Simulation summary

hydrogenated amorphous silicon carbonitride (SiCN:H) with 39% H (modelled as Si36N22C28H54), reaction Si-H + CH3OH → Si-OCH3 + H2 of one molecule with one Si-H bond, at one 1.5 Å bond picked for a low transition state, with the attacked Si bonded to 2 H, 1 N and 1 C, and the leaving H to 1 Si; PBE0-D3(BJ) on r2SCAN+rVV10 geometries (remark: not checked against measurements; the glass is a bond-switching model); ΔE(free molecule + empty glass → pre-reaction complex) -0.58 eV
amorphous AlN, reaction Al-N + H2 → Al-H + H-N of one molecule with one Al-N bond, at one 1.79 Å bond picked for a low product, with the attacked Al bonded to 4 N, and the leaving N to 3 Al at angles of 107° and 136° to the bond; r2SCAN on r2SCAN+rVV10 geometries (remark: not checked against measurements; a learned potential made the glass; the search is unsure in glasses with a metal); ΔE(free molecule + empty glass → pre-reaction complex) 1.34 eV
H-free amorphous silicon oxycarbide with 9 at.% C (Si₄₂C₁₀O₆₄ model), reaction Si-O + H2O → Si-OH + H-O of one molecule with one Si-O bond, for one representative 1.61 Å Si–O bond, attacked Si coordinated by 4 O, leaving O by 2 Si, Si–O–Si angle 129°; PBE0-D3(BJ) on r2SCAN+rVV10 geometries (remark: not checked against measurements; the glass is a bond-switching model); ΔE(free molecule + empty glass → pre-reaction complex) -0.40 eV
hydrogenated amorphous silicon nitride (SiN:H) with 20% H (modelled as Si44N62H26), reaction Si-N + HF → Si-F + H-N of one molecule with one Si-N bond, at one 1.76 Å bond picked as typical, with the attacked Si bonded to 4 N, and the leaving N to 1 H and 2 Si at angles of 103° and 121° to the bond; r2SCAN+rVV10 (remark: not checked against measurements; the glass is a bond-switching model); ΔE(free molecule + empty glass → pre-reaction complex) -0.16 eV
amorphous SiO2 with one OH group to six Si (modelled as Si36O75H6), reaction Si-OH + H2 → Si-H + H2O of one molecule with one Si-OH bond, at one 1.62 Å bond picked as typical, with the attacked Si bonded to 4 O, and the leaving O to 1 H and 1 Si at an angle of 124° to the bond; r2SCAN on r2SCAN+rVV10 geometries (remark: not checked against measurements; the glass is a bond-switching model); ΔE(free molecule + empty glass → pre-reaction complex) 0.13 eV
hydrogenated a-SiC containing 42 atom % H (Si₄₀C₄₄H₆₀ supercell), reaction Si-Si + HF → Si-F + H-Si of one molecule with one Si-Si bond, at a representative 2.21 Å Si–Si bond, attacked Si coordinated by 1 H, 2 C and 1 Si, leaving Si by 3 C and 1 Si at 88°, 100° and 115° to the bond; PBE0-D3(BJ) on r2SCAN+rVV10 geometries (remark: not checked against measurements; the glass is a bond-switching model); ΔE(free molecule + empty glass → pre-reaction complex) -0.32 eV
amorphous SiOCN with 11% H (modelled as Si40O40N18C10H14), reaction Si-C + H2 → Si-H + H-C of one molecule with one Si-C bond, at one 1.93 Å bond picked as typical, with the attacked Si bonded to 1 O, 1 N and 2 C, and the leaving C to 4 Si at angles of 102°, 107° and 113° to the bond; PBE0-D3(BJ) on r2SCAN+rVV10 geometries (remark: not checked against measurements; the glass is a bond-switching model); ΔE(free molecule + empty glass → pre-reaction complex) 1.65 eV
silicon-rich hydrogenated amorphous silicon nitride (SiN:H) with 13% H (modelled as Si52N56H16), reaction Si-Si + HF → Si-F + H-Si of one molecule with one Si-Si bond, at one 2.33 Å bond picked as typical, with the attacked Si bonded to 3 N and 1 Si, and the leaving Si to 2 N and 2 Si at angles of 102°, 111° and 134° to the bond; rev-vdW-DF2 on r2SCAN+rVV10 geometries (remark: not checked against measurements; the glass is a bond-switching model); ΔE(free molecule + empty glass → pre-reaction complex) -0.44 eV
amorphous phase of Hf₂Si₂O₅N₂, reaction Hf-N + NH3 → Hf-NH2 + H-N of one molecule with one Hf-N bond, at a typical bond of length 2 Å, where the Hf under attack has 5 O and 1 N neighbors and the departing N has 2 Si and 1 Hf, at 100° and 139° to the bond; rev-vdW-DF2 on r2SCAN+rVV10 geometries (remark: not checked against measurements; a learned potential made the glass; other bonds change too; the search is unsure in glasses with a metal); ΔE(free molecule + empty glass → pre-reaction complex) 0.48 eV
borophosphosilicate glass (Si₂₈B₆P₄O₇₅, B:P:Si = 3:2:14), reaction P-O + HF → P-F + H-O of one molecule with one P-O bond, single representative site, bond length 1.56 Å, bond angle 134° at the leaving O, nearest neighbors 4 O for the attacked P and 1 P and 1 Si for the leaving O; r2SCAN+rVV10 (remark: not checked against measurements; the glass is a bond-switching model); ΔE(free molecule + empty glass → pre-reaction complex) -0.59 eV
amorphous phase of Al₂SiO₅, reaction Si-O + NH3 → Si-NH2 + H-O of one molecule with one Si-O bond, at one 1.6 Å bond selected for low product energy, attacked Si coordinated by 4 O, leaving O by 1 Si and 1 Al, Si–O–Al angle 156°; r2SCAN on r2SCAN+rVV10 geometries (remark: not checked against measurements; a learned potential made the glass; other bonds change too; the search is unsure in glasses with a metal); ΔE(free molecule + empty glass → pre-reaction complex) -1.00 eV
hydrogenated a-Si containing 10 atomic percent hydrogen (represented by H₁₂Si₁₀₈), reaction Si-H + H2 → Si-H + H2 of one molecule with one Si-H bond, at one 1.5 Å bond picked for a low transition state, with the attacked Si bonded to 1 H and 3 Si, and the leaving H to 1 Si; r2SCAN+rVV10 (remark: not checked against measurements; a learned potential made the glass; some cells of the glass have a lower form); ΔE(free molecule + empty glass → pre-reaction complex) 1.26 eV
P-doped amorphous SiO2 (PSG) with eight Si atoms for every P atom (simulation cell Si₃₂P₄O₇₄), reaction Si-O + HCl → Si-Cl + H-O of one molecule with one Si-O bond, breaking one 1.63 Å bond, chosen for its low saddle-point energy, between an attacked Si with 4 O ligands and a leaving O linking 2 Si at an angle of 137°; r2SCAN+rVV10 (remark: not checked against measurements; the glass is a bond-switching model); ΔE(free molecule + empty glass → pre-reaction complex) -0.43 eV
H-containing amorphous SiBCN (8 at.% H, simulated as Si₂₈B₂₄N₅₄C₈H₁₀), reaction B-C + H2 → B-H + H-C of one molecule with one B-C bond, for cleavage of one typical 1.55 Å bond between the attacked B center with 2 N and 1 C ligands and a leaving C shared by 2 B and 2 Si at 99, 111 and 118 degrees to that bond; r2SCAN+rVV10 (remark: not checked against measurements; the glass is a bond-switching model; this glass's gap and easiest reactions may be those of defects); ΔE(free molecule + empty glass → pre-reaction complex) -0.12 eV
hydrogenated amorphous silicon carbonitride (SiCN:H) with 21% H (modelled as Si46N32C26H28), reaction Si-C + NH3 → Si-NH2 + H-C of one molecule with one Si-C bond, at one 1.88 Å bond picked as typical, with the attacked Si bonded to 2 N and 2 C, and the leaving C to 1 H and 3 Si at angles of 109°, 114° and 116° to the bond; rev-vdW-DF2 on r2SCAN+rVV10 geometries (remark: not checked against measurements; the glass is a bond-switching model; this glass's gap and easiest reactions may be those of defects); ΔE(free molecule + empty glass → pre-reaction complex) -0.61 eV
porous organosilicate glass (SiCOH) with two methyl groups to three Si (modelled as Si27C18O45H54), reaction Si-O + H2O → Si-OH + H-O of one molecule with one Si-O bond, at one 1.61 Å bond picked for a low transition state, with the attacked Si bonded to 4 O, and the leaving O to 2 Si at an angle of 148° to the bond; r2SCAN on r2SCAN+rVV10 geometries (remark: not checked against measurements; the glass is a bond-switching model); ΔE(free molecule + empty glass → pre-reaction complex) -0.22 eV
amorphous organosilicate dielectric (SiCOH) with a CH₂ bridge fraction of 0.25 (model composition Si₃₂C₁₆O₄₈H₃₂), reaction Si-O + H2 → Si-H + H-O of one molecule with one Si-O bond, at one Si–O–Si linkage of 138°, 1.63 Å breaking bond selected for a low-energy saddle point, target Si bonded to 3 O and 1 C, leaving O to 2 Si; r2SCAN on r2SCAN+rVV10 geometries (remark: not checked against measurements; the glass is a bond-switching model); ΔE(free molecule + empty glass → pre-reaction complex) -0.04 eV
amorphous phase of La₂Si₂O₇, reaction Si-O + H2O → Si-OH + H-O of one molecule with one Si-O bond, attack on the Si of one SiO4 unit, at a 1.62 Å bond selected for a low-lying product, leaving O shared by 1 Si and 2 La at 100° and 145° to that bond; r2SCAN on r2SCAN+rVV10 geometries (remark: not checked against measurements; a learned potential made the glass; other bonds change too; the search is unsure in glasses with a metal); ΔE(free molecule + empty glass → pre-reaction complex) -0.34 eV
a-SiOₓ (x = 1.75, Si₄₀O₇₀ model), reaction Si-O + HF → Si-F + H-O of one molecule with one Si-O bond, for one representative 1.62 Å Si–O bond, attacked Si coordinated by 4 O, leaving O by 2 Si, Si–O–Si angle 125°; PBE0-D3(BJ) on r2SCAN+rVV10 geometries (remark: not checked against measurements; the glass is a bond-switching model); ΔE(free molecule + empty glass → pre-reaction complex) -0.38 eV
amorphous phase of Si₂N₂O, reaction Si-O + HBr → Si-Br + H-O of one molecule with one Si-O bond, at one Si–O–Si linkage of 120°, 1.62 Å breaking bond selected for a low-energy saddle point, target Si bonded to 2 O and 2 N, leaving O to 2 Si; r2SCAN+rVV10 (remark: not checked against measurements; a learned potential made the glass); ΔE(free molecule + empty glass → pre-reaction complex) 0.42 eV
amorphous SiO2, reaction Si-O + HBr → Si-Br + H-O of one molecule with one Si-O bond, at one 1.62 Å bond picked for a low product, with the attacked Si bonded to 4 O, and the leaving O to 2 Si at an angle of 143° to the bond; r2SCAN on r2SCAN+rVV10 geometries (remark: not checked against measurements; a learned potential made the glass); ΔE(free molecule + empty glass → pre-reaction complex) -0.01 eV
organosilicate glass (SiCOH) with one methyl group to each Si (modelled as Si22C22O33H66), reaction Si-CH3 + NH3 → Si-NH2 + CH4 of one molecule with one Si-CH3 bond, at one 1.85 Å bond picked as typical, with the attacked Si bonded to 3 O and 1 C, and the leaving C to 3 H and 1 Si at angles of 110°, 111° and 112° to the bond; r2SCAN on r2SCAN+rVV10 geometries (remark: not checked against measurements; the glass is a bond-switching model); ΔE(free molecule + empty glass → pre-reaction complex) 0.32 eV
amorphous phase of HfAl₂O₅, reaction Al-O + H2O → Al-OH + H-O of one molecule with one Al-O bond, for a representative 1.77 Å bond between the Al under attack (bound to 4 O) and the leaving-group O (bound to 2 Al and 1 Hf, at 113° and 142° to the bond); r2SCAN+rVV10 (remark: not checked against measurements; a learned potential made the glass; other bonds change too; the search is unsure in glasses with a metal); ΔE(free molecule + empty glass → pre-reaction complex) 0.31 eV
amorphous BN with sp² bonding, reaction B-N + H2 → B-H + H-N of one molecule with one B-N bond, one typical bond, r = 1.44 Å, θ(B–N–B) = 110°/119° to it, nearest neighbors of attacked B: 3 N, of leaving N: 3 B; PBE0-D3(BJ) on r2SCAN+rVV10 geometries (remark: not checked against measurements; the glass is a bond-switching model); ΔE(free molecule + empty glass → pre-reaction complex) -0.08 eV